Cu2O (space group Pn-3m), Mn on Cu's site; r²SCAN; net atomic charge of Mn from Bader analysis, defect charge state +1: 1.18 e; net atomic charge of Mn from Bader analysis, defect charge state 0: 0.99 e
uncovered W(100) substrate, one impact of a neutral 8 eV He atom, target at 0 K, bombarded at normal incidence, line of incidence 1.81 and 1.89 Å from two W atoms in the top surface plane, depth zero at the highest host atom, negative on the vacuum side; r2SCAN molecular dynamics (remark: one trajectory, not a mean); depth z of the projectile 26.5 fs into the simulation: 0.85 angstrom; depth z of the projectile 33.8 fs into the simulation: 1.01 angstrom; depth z of the projectile 45.9 fs into the simulation: 0.31 angstrom; depth z of the projectile 55.9 fs into the simulation: -0.90 angstrom; depth z of the projectile 60 fs into the simulation: -1.53 angstrom; depth z of the projectile 67.7 fs into the simulation: -2.80 angstrom
Ge (space group P63/mmc), extrinsic stacking fault on (0001); r²SCAN (remark: not checked against measurements); planar fault energy: -125 mJ/m²; unrelaxed fault energy: -120 mJ/m²
neutral Zn atom interacting with a neutral Sb atom in vacuum, lowest electronic state found, head-on collision, vs. center-of-mass energy; scalar-relativistic r2SCAN (remark: not checked against measurements); minimum internuclear distance at a collision energy of 1 eV: 2.072 angstrom; minimum internuclear distance at a collision energy of 3 eV: 1.882 angstrom; minimum internuclear distance at a collision energy of 10 eV: 1.632 angstrom; minimum internuclear distance at a collision energy of 30 eV: 1.380 angstrom; minimum internuclear distance at a collision energy of 100 eV: 1.110 angstrom; minimum internuclear distance at a collision energy of 300 eV: 0.880 angstrom
conversion of adsorbed N2H4 and adsorbed chlorine into adsorbed NH2NH and adsorbed HCl on Ni(111); rev-vdW-DF2 (remark: not checked against measurements); energy of reaction with all species adsorbed separately: 1.18 eV
SiClI2* on Si-terminated Mo3Si(110); RPBE//rev-vdW-DF2 (remark: the same calculation in rev-vdW-DF2 missed its lab check); formation energy (gas-phase reference states: HCl, SiH4, HI, H2): -2.91 eV
dissociative electron attachment to gas-phase TiH2Cl yielding TiHCl⁻ + H; PBE0-D3(BJ)//ωB97X-D3(BJ) (remark: not checked against measurements; a ground state's spin is unsure); E_th (thermochemical, 0 K): 1.39 eV
La3Pd5Si (space group Imma), r2SCAN structure, axes a < c < b; PBEsol + Boltzmann transport with a constant mean free path (remark: the same calculation in r2SCAN missed its lab check); normal Hall coefficient at 295 K (low field along a, negative for n-type conduction): -1.32 ×10⁻¹⁰ m³/C; low-field Hall coefficient R_0 for H ∥ b at T = 295 K: -3.52 ×10⁻¹⁰ m³/C; low-field ordinary Hall coeff. (295 K, B ∥ c, n-type negative): -2.61 ×10⁻¹⁰ m³/C; ordinary Hall coefficient R_0 in the weak-field limit at 295 K, averaged over directions (negative for electron-like carriers): -2.49 ×10⁻¹⁰ m³/C
a shorted capacitor of polar (Pca21) HfO2 (001) between RuAl(110) electrodes, 8 cation planes thick, CsCl-type RuAl strained to fit the film, abrupt single-domain model, polarization counted from cubic fluorite; TASK on r2SCAN+rVV10 geometries (remark: the same calculation in r2SCAN+rVV10 missed its lab check; includes any change in the interface's bonding); switching-induced shift of the electron injection barrier (P away from minus toward the electrode): -0.49 eV
wurtzite GaN containing 25 at.% indium relative to total cations, zero stress, one Ga36In12N48 SQS supercell, coherent switching path through the planar layered-hexagonal structure; HSE06 on r2SCAN+rVV10 geometries; calculated bandgap energy (at the transition state): 2.1 eV
reaction Nb(CH3)3Cl2(g) + 6 SiH3Cl(g) → NbSi2(s) + 3 SiH2Cl2(g) + SiCl2(g) + 9/2 H2(g) + 3 CH4(g); ωB97M(2) with measured sublimation enthalpies and rev-vdW-DF2's formation energy of the solid (remark: the same calculation in ωB97M-V missed its lab check); ΔH_r at 298 K: -4.06 eV
elementary step cyclo[CCCH2CHCHCHCH2CH]* + O* -> cyclo[CCCH2CHCHCCH2CH]* + OH* on the Rh(211) surface; optB88-vdW//rev-vdW-DF2 (remark: the same calculation in rev-vdW-DF2 missed its lab check); E_a relative to separately adsorbed reactants: 2.07 eV
V_O + H near the interface of a-HfO2 on a-InGa3Zn2O8, distance from interface 1 into the amorphous InGa3Zn2O8: 0.7 Å; HSE06 (remark: one site in one model; a metastable level; the passivant doesn't stay bonded at the defect; this method missed its lab check); thermodynamic transition level ε(+2/+1) relative to the valence band maximum of amorphous InGa3Zn2O8: 1.88 eV
aqueous Si(OSiH3)2(OH)-NHSiH3 + HF + H3O⁺ reaction (Si–N cleavage, silicon oxynitride cluster model), 3 more waters included explicitly, 1 mol dm⁻³ etchant with its components already associated, proceeds associatively; r2SCAN-D4/SMD//B3LYP-D4 (remark: this method missed its lab check); Gibbs energy change ΔG for forming the prereaction complex from the separated reactants at 25 °C: 18.6 kJ/mol; relative Gibbs energy of TS1 (Si-F bond forming and H transfer, 25 °C, separated reactants taken as zero): 29.6 kJ/mol; free energy of the adduct intermediate relative to the isolated reactants at 25 °C: -10.9 kJ/mol; ΔG‡(TS2) with respect to the separated reactants for Si–N bond scission at 25 °C: 5.7 kJ/mol; free energy of the product complex with respect to the isolated reactants at 25 °C: -52.7 kJ/mol
amorphous indium gallium zinc oxide with an atomic ratio of In:Ga:Zn = 4:2:3, O atom (bonded to 1 In, 2 Ga and 1 Zn; 2.79 Å from the defect) at an O vacancy holding one H (charge +1; as H on metal; the missing O was bonded to 1 In, 1 Ga and 2 Zn; nearest metals Zn at 1.8 Å, Zn at 2.1 Å, In at 2.5 Å, Ga at 2.9 Å and Zn at 3.4 Å); HSE06 on r2SCAN geometries (remark: such values missed their lab check; a learned potential made the glass); oxygen-17 quadrupolar coupling C_Q: 2.38 MHz
lanthanum magnesium silicide LaMgSi2 (space group I4_1/amd), crystal structure from r2SCAN; LAK; ballistic conductance per unit area across the (001) plane: 0.129 ×10¹⁵ S/m²; ballistic conductance per unit area across the (100) plane: 0.248 ×10¹⁵ S/m²; ballistic conductance per unit area across the (110) plane: 0.249 ×10¹⁵ S/m²; ballistic conductance per unit area across the (101) plane: 0.248 ×10¹⁵ S/m²; ballistic conductance per unit area across the (111) plane: 0.249 ×10¹⁵ S/m²
F on O's site in amorphous InGaZnO4, at an O site originally bonded to Ga at 1.90 Å, Zn at 2.13 Å, In at 2.18 Å, In at 2.25 Å; DD-PBE0 (remark: a learned potential made the glass; not checked against measurements; one site in one model); charge-state transition level (+/-) under the CBM: -0.17 eV
clean Si0.5Ge0.5(001)-(2×1) at the in-plane lattice constant of Si (−2.0% strain), reaction C (adatom) + Si (top layer) → C (top layer) + Si (adatom) (an adatom's exchange into the top layer), surface cell area 2.36 nm²; rev-vdW-DF2//r2SCAN+rVV10 (remark: not checked against measurements; one random arrangement of the alloy); barrier height: 0.94 eV; reverse activation barrier E_a(rev): 1.33 eV
gaseous SeCl(SMe), name: chloro(methanethiolato)selenium; r2SCAN-D4//ωB97X-D3(BJ) (remark: not checked against measurements); vertical ionization potential: 8.80 eV; adiabatic ionisation energy: 8.42 eV; vertical electron affinity: 0.47 eV; adiabatic electron affinity EA_ad: 1.76 eV; E(neutral) − E(anion) at the anion's equilibrium geometry: 2.78 eV
inward diffusion of B at the Ru/Si-terminated CsCl-type RuSi(110) surface, 1.4 × 10¹⁴ B atoms/cm², migration from the most favorable site no deeper than 2.15 Å to the most favorable one 2.15–4.3 Å deep; rev-vdW-DF2 (remark: not checked against measurements; a host atom moved far off its site); zero-point-exclusive overall barrier height: 2.76 eV; change in the energy barrier on including zero-point energy: 0.01 eV; rate prefactor ν at 300 °C: 3.8e+12 s⁻¹
Cu (space group Fm-3m), free-standing (100) nanofilm (thickness 1.43 nm), thickness of 8 atomic planes; RPBE on rescaled r2SCAN geometries (remark: not checked against measurements); excess energy with respect to bulk at 0 K: 0.128 eV/atom; (E − E_bulk)/A at 0 K (A the nominal surface area): 1.22 J m⁻²
the gas-phase reaction SeH(NMe2) → SeH + NMe2; a collision-limit estimate on ωB97M(2)//PBE0-D3(BJ) (remark: not checked against measurements); log10 of the upper-bound first-order rate constant (s⁻¹) in the high-pressure limit at 200 °C: -4.9; log10 of the upper-bound first-order rate constant (s⁻¹) in the high-pressure limit at 300 °C: -0.9; log10 of the upper-bound first-order rate constant (s⁻¹) in the high-pressure limit at 400 °C: 1.9
gas-phase dissociative electron attachment e⁻ + SiH3(OtBu) → SiH2(OtBu)⁻ + H; ωB97M-V//ωB97X-D3(BJ) (remark: not checked against measurements); E_th (thermochemical, 0 K): 2.62 eV
heavily phosphorus-doped 4H-SiC (P6_3mc) with 1.56% carbon-site substitution (7.6×10²⁰ cm⁻³), uncharged dopants in a regular array, each on a hexagonal site next to 4 silicon atoms, r2SCAN lattice as before doping, 3m symmetry at the dopant, SOC ignored; TASK on r2SCAN geometries (remark: the same calculation in HSE06 missed its lab check; another form is close in energy, and other methods may prefer it); optical effective mass for E ∥ c (pure host, rigid bands, equal electron count): 0.497 m_e; optical effective mass perpendicular to the c axis (undoped host, rigid bands, same electron concentration): 0.373 m_e
unsupported 4-cation-layer (001) slab cleaved from ferroelectric o-ZrO2 (Pca21), uncapped film with its in-plane lattice relaxed, polar direction c, areas of the unrelaxed cut, sides named by that cut's polarization; r2SCAN+rVV10 (remark: not checked against measurements; the film left that phase as it relaxed, and what it became depends on the search); out-of-plane distance between metal-ion layers 1 and 2, numbered from the positively poled face: 2.441 angstrom; out-of-plane distance between metal-ion layers 2 and 3, numbered from the positively poled face: 2.884 angstrom; out-of-plane distance between metal-ion layers 3 and 4, numbered from the positively poled face: 2.441 angstrom
amorphous indium gallium zinc oxide with an atomic ratio of In:Ga:Zn = 1:4:1, Ga atom (bonded to 6 O at 1.91 to 2.33 Å), sample 1, generated by quenching, no defect introduced; LAK on r2SCAN geometries (remark: such values missed their lab check; a learned potential made the glass); quadrupole interaction constant C_Q of the ⁷¹Ga nucleus: -13.7 MHz
hydroxylated (101) surface of α-cristobalite SiO2, 4.9 OH nm⁻², all single silanols, reaction O-Sn(NMe2)3* + H → O-Sn(NMe2)2* + HNMe2 (ligand's removal by a hydrogen atom; following O-H* + Sn(NMe2)4 → O-Sn(NMe2)3* + HNMe2; the grafted Sn is bonded to one O of the surface), surface cell area 1.63 nm²; transition-state theory on HSE06-D3(BJ)//r2SCAN+rVV10 with a CCSD(T) cluster correction (remark: not checked against measurements; a barrierless path may exist; a lower path may exist); log10(rate/s⁻¹) per free site from the gas at 1 Torr, 100 °C: 2.7; log10(rate/s⁻¹) per free site from the gas at 1 Torr, 200 °C: 3.1; log10(rate/s⁻¹) per free site from the gas at 1 Torr, 300 °C: 3.4; log10(rate/s⁻¹) per free site from the gas at 1 Torr, 400 °C: 3.7
the aqueous equilibrium [Zn(H2O)6]²⁺ + C6H5O3⁻ ⇌ [Zn(C6H5O3)(H2O)4]⁺ + 2 H2O, ligand, in any protonation state: maltolate; PBE0-D3(BJ)/SMD//B3LYP-D4 with 12 explicit outer waters (remark: the same calculation in ωB97M-V/SMD missed its lab check; the method's mean absolute error on like measurements is 2.2 log units; a structure keeps a stray imaginary mode); log10 of the stability constant at 25 °C: 9.4
Ge dangling bond (back-bonds to two Ge and one Si) near the interface of SiO2 on strain-relaxed Si0.25Ge0.75(001), 0.5 Å into the Si0.25Ge0.75 from interface 2, total charge 0, reaction: Ge• + H2 → Ge-H + H; HISS (remark: one path at one site in one model; the released atom ends up bonded, not free; the same calculation in HSE06 missed its lab check); backward barrier: 1.25 eV
bare Ru(0001), tricarbonyl(2,3-dimethylbutadiene)ruthenium adsorbed on a full inhibitor layer of aniline (bound by aniline → C6H6N* + ½ H2; 1.9 per nm²), less one molecule per cell,, 1.57 nm² cell, gas at 10 Pa; transition-state theory on rev-vdW-DF2//r2SCAN+rVV10 (remark: not checked against measurements; with estimated vibrations); log10 θ_mol,eq (fractional, non-reactive) at 250 °C: 0.0
interstitial Cd atom in amorphous hydrogenated silicon carbonitride, a-SiCN:H, containing 39 at.% H, charge state 0, averaged over the lowest-energy site in each cell; PBEsol on r2SCAN geometries (remark: not checked against measurements; the glass is a bond-switching model); dissolution energy relative to bulk Cd: 1.03 eV; incorporation energy relative to an isolated Cd atom: -0.16 eV
wurtzite GaN with Mg on 4.17% of the cation sites and Zr on 4.17% of the cation sites, stress-free, one quasi-random Ga44Mg2Zr2N48 cell; r²SCAN (remark: not checked against measurements); thickness coupling coefficient kt²: 2.2 %